DFT results

According to r2SCAN0, of the electrons alone, at long wavelengths, AlO6Sr2Ta (P4/mmm) has an optical birefringence of 0.014 and a refractive index of 1.948.
At the PET-MAD, in a cluster expansion on structures that the potential relaxed and DFT didn't level, N3Sc2Zr (Immm) (pair: Sc Zr) shows an antisite fraction at 1000 K from an MLIP-based cluster expansion of 66.7 % and an E_ord (MLIP-CE) of 3 meV/atom.
At the r²SCAN level, AuBa2InO4 (P4/mmm) shows a mean atomic volume of 18.6 Å^3/atom.
At the r²SCAN level, Au10BaPb (I41/amd) shows an E_f of -0.23 eV per atom.
At the r2SCAN+U, with HSE06's ε∞ level, Al3CrO6 (R3) shows an εs of 10.1.
In experiments on BNb (Cmcm), the resistivity is 64.5 μΩ cm (CrB type, ceramic, hot-pressed). At the GGA-PBEsol level, CrB-type BNb shows a resistivity ρ at 300 K of 8.9 μΩ cm.
At the HSE06 level, BaMo2O12P2 (P21/c) shows a calculated minimum direct band gap of 4.55 eV.
Experiment gives CuGaSSe (I-42d) an optical gap of 1.92 eV (absorption). According to r2SCAN+rVV10, CuGaSSe (I212121) has a calculated band gap Eg of 0.94 eV.
At the r²SCAN level, Pd4Si4Zr3 (Immm) shows a shear modulus of 93 GPa and a Young's modulus of 236 GPa.
At the the bands' velocities (r2SCAN, with PBEsol's spin-orbit correction) level, LuPtAl (Pnma) shows a r2SCAN plasma energy including any spin-orbit correction of 3.51 eV.
At the HSE06 level, ordered Cd0.5Zn0.5Te (I-42d) shows a calculated band gap Eg of 1.78 eV.
According to r²SCAN, Mg3MnRh4 (Pmmm) has an E_f of -0.47 eV per atom.